Formula & Space group & Functional & Remark & Result \\
\hline
Ba$_2$RhZn & R3m, no. 160 & r²SCAN+rVV10 & - & atomic volume 35 Å³/atom \\
ordered Ta$_{0.5}$Nb$_{0.5}$Te$_2$ & P-6m2, no. 187 & r²SCAN+rVV10 & - & real part of the relative permittivity at 633 nm 13; imaginary part of the dielectric function at 633 nm 6.2 \\
ordered Cu$_2$In$_{0.5}$Al$_{0.5}$ & F-43m, no. 216 & r2SCAN & - & 3p-projected electron count per Al site in the occupied bands 2.4; Al 3p-band center vs. E$_F$ (occupied states) -3.97 eV \\
CaLa2Se3 & Immm & r²SCAN+rVV10 & - & interband ε$_2$ at 3 eV 1.0; interband ε$_2$ at 5 eV 7.5 \\
Np$_2$PuS$_6$Tl$_2$ & C2/m, no. 12 & r²SCAN+rVV10 & - & Np-site μ$_{spin}$ magnitude (incl. SOC) 3.19 μB; Pu-site μ$_{spin}$ magnitude (incl. SOC) 4.43 μB \\
AlNbO$_4$ & I4$_1$md, no. 109 & r2SCAN & - & effective hole mass parallel to the ab plane 1.6 m₀; m$_h$* along c 2.0 m₀ \\
CaPd3B & P21/m & r2SCAN & - & shortest Pd–B distance 2.06 Å; shortest Ca–Pd distance 2.84 Å \\
F$_8$InZn$_2$ & P-1, no. 2 & r²SCAN+rVV10 & - & effective mass of electrons in the layer plane 3.9 m₀; n-type DOS effective mass 4.9 m₀; effective density of states in the conduction band at 300 K 2.7e+20 per cm³; E(next same-spin CB) − E(lowest CB) 4.97 eV; energy separation to the opposite-spin conduction band minimum 4.73 eV; effective mass of holes 5.4 m₀ \\
AgCuGaF6 & C2/c & r2SCAN & - & effective mass of electrons 44.00 m₀ \\
Ba2CuSi & Amm2 & r2SCAN & - & interband ε$_2$ at 3 eV 10; interband ε$_2$ at 5 eV 5.0 \\
Cl$_8$K$_2$Pb & C2/m, no. 12 & r²SCAN+rVV10 & - & effective mass of electrons 3.60 m₀ \\
CoRuScZr & F-43m, no. 216 & r2SCAN & - & shortest Sc–Co distance 2.77 Å; shortest Sc–Ru distance 2.77 Å; shortest Zr–Co distance 2.77 Å \\
ordered CrBr$_{0.5}$Cl$_{1.5}$ & Pm, no. 6 & HSE06 & - & computed band gap 3.1 eV \\
Bi$_2$Cs$_2$PaTe$_6$ & C2/m, no. 12 & r²SCAN+rVV10 & - & ΔE$_f$ -0.8 eV atom⁻¹ \\
Ag$_2$F$_8$Nb & C2/m, no. 12 & HSE06 & - & computed band gap 0.0 eV \\
Mn$_3$Ni$_{12}$W & P4/mmm, no. 123 & r2SCAN & - & ΔE$_f$ -0.2 eV atom⁻¹ \\
LiNbO3-type LiO$_3$Os & - & r2SCAN & - & antiferromagnetic ordering temperature 669 K; mean-field transition temperature T$_{MF}$ 883 K; paramagnetic Curie temperature θ$_p$ -817 K; width of the magnon spectrum 263 meV; maximum spin-wave velocity 83 km/s \\
C$_6$H$_7$CdI$_2$NO & P-1, no. 2 & HSE06 & - & computed minimum direct energy gap 3.65 eV; computed E$_g$ (with SOC) 3.48 eV; computed minimum vertical band gap in the presence of SOC 3.48 eV \\
Co$_7$Ga$_3$ & C2/m, no. 12 & r2SCAN & metallic, and in good metals electrons carry most of the heat & B/G ratio 2.06; longitudinal wave velocity 5.82 km/s; speed of sound (transverse waves) 3.16 km/s; v$_m$ 3.52 km/s; Θ$_D$ 464 K; glass limit of κ$_{lat}$ 1.3 W/m·K \\
Ca$_2$GaRh$_4$Sn$_3$ & P-4m2, no. 115 & r2SCAN & - & CIELAB lightness L* 80; CIELAB a* 1; CIE b* 5; C*$_{ab}$ 5 \\
La$_6$SiTe$_5$ & C2/m, no. 12 & r²SCAN+rVV10 & - & La-5d N(E$_F$) per eV per La atom 0.79; La-4f N(E$_F$) per eV per La atom 0.13; Si-3p N(E$_F$) per eV per Si atom 0.083; Te-5s N(E$_F$) per eV per Te atom 0.003; Te-5p N(E$_F$) per eV per Te atom 0.063 \\
AlCMo$_2$ & R3m, no. 160 & r2SCAN & - & average interband ε₂ between 800 and 2500 nm 22 \\
Mn$_{12}$P$_7$Th$_2$ & P-6, no. 174 & r2SCAN & - & 6d-projected electron count per Th site in the occupied bands 3.1; Th 6d-band center vs. E$_F$ (occupied states) -3.46 eV; 5f-projected electron count per Th site in the occupied bands 0.7; Th 5f-band center vs. E$_F$ (occupied states) -2.10 eV; 3d-projected electron count per Mn site in the occupied bands 5.8; Mn 3d-band center vs. E$_F$ (occupied states) -2.72 eV \\
V3O(PO4)3 & P21/m & r²SCAN+U & - & effective density of states in the valence band at 300 K 8.1e+20 per cm³; spacing between the uppermost valence band and the next one of like spin 0.00 eV; separation of the valence-band edges of the two spin channels 1.66 eV \\